Simulation summary

| compound | system | functional | remark | result |
|---|---|---|---|---|
| Si(100)-(2×1) surface with every surface dimer terminated by one F per atom | etch step (*Ge)SiF3 → *GeF + SiF2(g) (SiF2 leaving; once the site has reacted with 2 F2; Ge in place of three of the site's Si neighbours), 1.18 nm^2 surface supercell | HSE06-D3(BJ)//r²SCAN+rVV10 | not checked against measurements | reaction energy (to the adsorbed products, before desorption) 2.83 eV |
| SiC* dissociation to C* and Si* on the Al/Sc termination of Al3Sc(111) | - | rev-vdW-DF2 | not checked against measurements; an adsorbed atom has sunk below the surface | reaction energy (each species adsorbed separately) -0.88 eV |
| clean (110) surface of molybdenum | reaction TaCl5 → TaCl2* + Cl* + Cl* + Cl* (in which further bonds part too), simulation cell cross-section 1.12 nm² | rev-vdW-DF2//r²SCAN+rVV10 | not checked against measurements; other bonds change too | reaction energy (from the separated reactants to the adsorbed products, with the surface annealed) -5.03 eV |
| reaction Ti(N(CH3)2)2Cl* → Ti(N(CH3)2)Cl* + N(CH3)2* on Al-terminated γ-TiAl(110) | - | RPBE//rev-vdW-DF2 | this method puts whole depositions too far uphill; may include the slab's own magnetism | reaction energy (each species adsorbed separately) 0.09 eV |
| chain-C6(ad) → 2 CCC(ad) on rhodium (211) | chain-C6: a chain of bare carbon atoms | rev-vdW-DF2 | not checked against measurements | reaction energy (each species adsorbed separately) -0.05 eV |
| amorphous HfO2 with 6.7 OH per 100 Å² of surface | reaction O-H* + Hf(MeCp)2Me2 → O-Hf(MeCp)Me2* + MeCpH (Hf(MeCp)2Me2 = dimethylbis(methylcyclopentadienyl)hafnium) at a full inhibitor layer of butanethiol (bound by BuSH + OH* → C4H9S* + H2O; 3.3 per nm²), simulation cell cross-section 1.19 nm² | ωB97M-V//r²SCAN+rVV10 | not checked against measurements; a surface atom is drawn up, over an unknown barrier; one patch of a glass that a learned potential made | reaction energy (from the separated reactants to the adsorbed products) 1.58 eV |
| AlN(0001), with NH2 on three in four of the top Al atoms and NH3 on the rest | reaction N-H* + MoO2(acac)2 → N-MoO2(acac)* + Hacac (MoO2(acac)2 = bis(acetylacetonato)dioxomolybdenum), 1.00 nm² cell | rev-vdW-DF2//r²SCAN+rVV10 | not checked against measurements; the polar slab has an unscreened field | reaction energy (from the separated reactants to the separated products, with the surface annealed) 0.05 eV |
| SiHN(CH3)2(a) → SiN(CH3)2(a) + H(a) step on the C49-TiSi2(021) slab terminated by Si (bulk cell with a < c < b) | - | r²SCAN+rVV10//rev-vdW-DF2 | not checked against measurements | reaction energy (each species adsorbed separately) -0.38 eV |
| clean (111) surface of copper | reaction HfCp(NMe2)3 → C11H22HfN3* + H* (by C-H scission; HfCp(NMe2)3 = (cyclopentadienyl)tris(dimethylamido)hafnium) at a full inhibitor layer of acetic acid (bound by AcOH → C2H3O2* + ½ H2; 6.7 per nm²), less one molecule per cell,, simulation cell cross-section 1.48 nm² | rev-vdW-DF2//r²SCAN+rVV10 | not checked against measurements; a product has no bond to the surface, and might desorb | reaction energy (from the separated reactants to the adsorbed products) 0.37 eV |
| CH3CH2CH3(a) → CH3CH2CH2(a) + H(a) on NiAl(110)-Al/Ni | - | r²SCAN+rVV10//rev-vdW-DF2 | not checked against measurements | reaction energy (each species adsorbed separately) 0.54 eV |
| the reaction CH2CH* → CH2C* + H* on Ru(0001) | - | rev-vdW-DF2 | not checked against measurements | reaction energy (each species adsorbed separately) -0.52 eV |
| elementary step Ta(NH)Br* → Ta(HBr)N* on the N termination of ε-TaN(10-11) | - | optB88-vdW//rev-vdW-DF2 | this method puts whole depositions too far uphill | reaction energy (each species adsorbed separately) 2.32 eV |